Crystal & Case & Theory & Remark & Mean ICOHP of the intact back bonds to Ge, Si before the modification (surface Ge bonded to 1 F of the added atoms) [eV] & Mean ICOHP of the intact back bonds to Ge, Si after the modification (surface Ge bonded to 1 F of the added atoms) [eV] \\
\hline
initially bare Si0.5Ge0.5(100), with buckled dimers (p(2×2)), after adsorbing 13.1 F per nm² & A = 1.23 nm² per surface cell & r2SCAN+rVV10 & a rebuilt layer, which a real surface needn't reach; from a provisional projection; one random arrangement of the alloy & -4.65 & -5.61 \\